{"formula": "In2GaAl3N6", "sg": "Cm", "case": "under biaxial strain of -3.6% in the (001) plane", "xc": "DFT-PBE", "longest Ga–X distance (X = first-shell neighbor) [Å]": 2.018, "(001) out-of-plane strain [%]": 2.742}
{"formula": "AuGa3", "sg": "Amm2", "case": "under biaxial strain of +4.5% in the (001) plane", "xc": "DFT-PBEsol", "longest Ga–X distance (X = first-shell neighbor) [Å]": 3.225, "(001) out-of-plane strain [%]": -4.473}
{"formula": "Ga5AlP3As3", "sg": "Cm", "case": "ε_[100] = +2%, uniaxial", "xc": "DFT-PBEsol", "longest Ga–X distance (X = first-shell neighbor) [Å]": 2.460, "mean transverse strain ε_trans [%]": -0.582}
{"formula": "In10GaSn", "sg": "C2", "case": "under biaxial strain of +1.2% in the (001) plane", "xc": "DFT-PBE", "longest Ga–X distance (X = first-shell neighbor) [Å]": 3.460, "(001) out-of-plane strain [%]": -1.983}
{"formula": "NaGaSi2O6", "sg": "C2/c", "case": "ε_[010] = +2.25%, uniaxial", "xc": "DFT-PBE", "longest Ga–X distance (X = first-shell neighbor) [Å]": 2.153, "mean transverse strain ε_trans [%]": -0.503}
{"formula": "Ga3PAsSb", "sg": "Imm2", "case": "under biaxial strain of +0.5% in the (001) plane", "xc": "DFT-PBEsol", "longest Ga–X distance (X = first-shell neighbor) [Å]": 2.594, "(001) out-of-plane strain [%]": -0.452}
{"formula": "InGaAl2P4", "sg": "Cm", "case": "-1.5% biaxial strain in the (001) plane", "xc": "DFT-PBEsol", "longest Ga–X distance (X = first-shell neighbor) [Å]": 2.380, "(001) out-of-plane strain [%]": 1.289}
{"formula": "InGa3P3As", "sg": "Cm", "case": "-2% biaxial strain in the (001) plane", "xc": "DFT-PBEsol", "longest Ga–X distance (X = first-shell neighbor) [Å]": 2.459, "(001) out-of-plane strain [%]": 1.582}